First-principles data

According to rev-vdW-DF2, Rh_5/m-HfO2(-111) with 2.3 terminal OH/nm² and 2.3 bridging OH/nm² (lowest-energy structure found, unreacted with the surface) (remark: the same calculation in r2SCAN+rVV10 missed its lab check) has an energy per atom relative to the bulk metal of 2.15 eV and a binding energy per atom against free atoms (positive if bound) of 3.96 eV.
According to DFT-r2SCAN, a substitutional Si impurity at the Hf site next to an O vacancy defect in HfZrO4 (Pc) (O site, CN = 2 Hf + 1 Zr, ⟨d⟩ = 2.11 Å, M = 1 μB (q = -1) and 0 μB (q = -2)) (remark: it has rearranged away from the named sites; such barriers missed their lab check, and real ones can be far lower) has a classical capture barrier from the configuration-coordinate curves (electron capture at charge -1) of 0.06 eV and a Marcus capture barrier (electron capture at charge -1) of 0.05 eV.
According to harmonic transition-state theory on RPBE//rev-vdW-DF2, Rh(cyclo-CCHCHCHCH)(CO)2* → Rh(CO)2* + cyclo-CCHCHCHCH* on Rh(211) (remark: an adsorbate's ring lies on the surface, and has nearly left its metal; the saddle has no imaginary mode on a rigid slab; the barrier may be too low, as DFT didn't follow the whole path) has a log10 of the forward rate constant in s⁻¹ (200 °C) of 4.3, a log10 of the forward rate constant in s⁻¹ (300 °C) of 5.8 and a log10 of the forward rate constant in s⁻¹ (400 °C) of 6.8.
At the B3LYP-D4/C-PCM level, the second intermediate in the aqueous cleavage of the Zn-O bond of Zn(OH)(H2O)2-OIn(OH)2(H2O) (a cluster model of an oxide of In, Ga, Zn or Sn, such as IGZO or ITO) by H2O2 (keeping its O-O bond) (3 further explicit waters, etchant at 1 mol/L, a path on which the metal first binds the new group; at this point: with the bond whole and a new group other than water on the metal) shows a Zn-O distance (bond to the leaving group) of 1.981 Å.
At the r2SCAN+rVV10 level, a top Al atom (originally bonded to 5 F) carrying 2 NH3 on amorphous AlF3 (1.39 nm² cell) (remark: one site of one small amorphous model) shows a Bader charge of the Al atom of 2.61 e, a total Bader charge of the ligands of 0.11 e, an outward displacement of the Al atom of 0.06 Å, a length of the Al atom's shortest bond to the surface of 1.76 Å and a number of the Al atom's remaining bonds to the surface of 3.
At the DFT-HSE06 level, a substitutional C impurity at the O site in tetragonal perovskite PbTiO3 (Wyckoff position 2c, coordinated by 2 Ti at an average distance of 1.97 Å) shows a highest stable charge of 6 e.
At the harmonic transition-state theory on r2SCAN+rVV10//rev-vdW-DF2 level, the reaction MoCp2Cl2* + B* → MoCp2Cl* + BCl* on Mo(110) (remark: the same calculation in rev-vdW-DF2 missed its lab check on barriers; the barrier may be far too high, as the path may not begin at the reactant's lowest pose) shows a log10 of the forward rate constant in s⁻¹ (200 °C, per site at unit coverages) of -4.7, a log10 of the forward rate constant in s⁻¹ (300 °C, per site at unit coverages) of -1.6 and a log10 of the forward rate constant in s⁻¹ (400 °C, per site at unit coverages) of 0.6.
According to DFT-HSE06, H_i in a-In-Ga-Zn-O (In:Ga:Zn = 2:1:3) (3 sites averaged, 1 In around the site) (remark: a learned potential made the glass; not checked against measurements; in r2SCAN it would probably ionise first at some sites) has a lowest single-hop barrier (charge -1, H moves among the metals) of 0.56 eV.
According to LC-ωPBE-D3(BJ)/SMD//B3LYP-D4, aqueous-phase Si–N bond scission by HF + H3O⁺ in the SiCN model cluster SiF3-N(CH3)2 (reactants plus 3 explicit H2O, preformed etchant complex conc. 1 M, associative mechanism, alt. to lowest path found) (remark: this method missed its lab check; ωB97M-V's Si-N barriers are far below those from measured etch rates) has a Gibbs energy barrier at 25 °C (largest rise from the reactants or any minimum reached first) of 74.0 kJ/mol.
At the r2SCAN+rVV10 level, α-PbO2-type TiO2 co-doped with 1 B on Ti sites and 1 F on O sites in 16 formula units (lowest-energy config. found, stress σ = 0, s.g. P1) (remark: not checked against measurements; the α-PbO2-type cell's phonons weren't tested) shows a shortest lattice constant of 4.556 Å, a middle lattice constant of 4.874 Å, a longest lattice constant of 5.483 Å, a volume per formula unit of 30.44 Å³ and a largest displacement from an ideal site of 1.12 Å.
At the harmonic transition-state theory on RPBE//rev-vdW-DF2 level, the reaction Ti(N(CH3)2)3(Cp)* → Ti(CH3NCH2)(N(CH3)2)2(Cp)* + H* on Si-terminated C54-TiSi2(111) precovered with 2.8 (Cp) per nm² (1.82 nm² cell) (remark: may be too fast, as any rise to the separated fragments isn't counted) shows a log10 of the reaction probability per collision from the gas (300 °C, if the layer doesn't block it) of -25.5.
According to ωB97M-V//ωB97X-D3(BJ), the protolysis of Hf(N(CH3)2)4 by CH3OH in the gas phase, giving Hf(N(CH3)2)3(CH3O) and HN(CH3)2 has a Eckart tunneling factor at the highest transition state (100 °C) of 1, a Eckart tunneling factor at the highest transition state (200 °C) of 1, a Eckart tunneling factor at the highest transition state (300 °C) of 1 and a Eckart tunneling factor at the highest transition state (400 °C) of 1.
At the LAK with a full core hole on r2SCAN geometries level, an O atom (neighbours Zn at 1.93 Å (which has 4 O), Zn at 1.96 Å (4 O), Zn at 2.06 Å (5 O), Zn at 2.07 Å (5 O)) in amorphous gallium zinc oxide with an atomic Ga:Zn ratio of 1:5 (defect-free, melt-quenched sample 2, broadened by 1 eV, energy scale aligned to the experimental peak of ZnO) (remark: such values missed their lab check; a learned potential made the glass) shows an onset of the O K-edge absorption (where the cross-section reaches 0.25 Mb) of 531.55 eV, a centroid of the O K-edge absorption (over 528 to 548 eV) of 538.72 eV, a peak energy of the O K-edge absorption (1st of 4 peaks) of 533.5 eV, a peak energy of the O K-edge absorption (2nd of 4 peaks) of 537.0 eV, a peak energy of the O K-edge absorption (3rd of 4 peaks) of 540.5 eV and a peak energy of the O K-edge absorption (4th of 4 peaks) of 543.0 eV.
At the r2SCAN+rVV10//rev-vdW-DF2 level, CH2NH* → CH2* + NH* on aluminum-terminated D0₂₃-phase ZrAl3(110) (remark: the same calculation in rev-vdW-DF2 missed its lab check) shows an activation barrier from the adsorbed reactant of 1.00 eV and an energy of the transition state relative to the gas-phase reactant of -0.92 eV.
At the RPBE on r2SCAN geometries level, Ca diffusion via vacancies in RhAl (Pm-3m) (substituting for Al, as a complex with a vacant Al site) (remark: not checked against measurements) shows a solute-vacancy binding energy (positive if they attract) of -0.05 eV.
According to r2SCAN-D4/SMD//B3LYP-D4, H3PO4-induced scission of the Si–O linkage of Si(OH)3-OH in the aqueous phase (associative pathway, 2 additional explicit waters, etchant concentration 1 mol/L) (remark: this method missed its lab check) has a Gibbs energy of the reactant complex relative to the separated reactants (25 °C) of 7.1 kJ/mol, a Gibbs energy of the first transition state relative to the separated reactants (Si-O forms, 25 °C) of 40.0 kJ/mol, a Gibbs energy of the first intermediate relative to the separated reactants (adduct, 25 °C) of 35.7 kJ/mol, a Gibbs energy of the second transition state relative to the separated reactants (H transfer, 25 °C) of 44.7 kJ/mol, a Gibbs energy of the second intermediate relative to the separated reactants (adduct, 25 °C) of 39.0 kJ/mol and a Gibbs energy of the third transition state relative to the separated reactants (Si-O breaks, 25 °C) of 40.9 kJ/mol.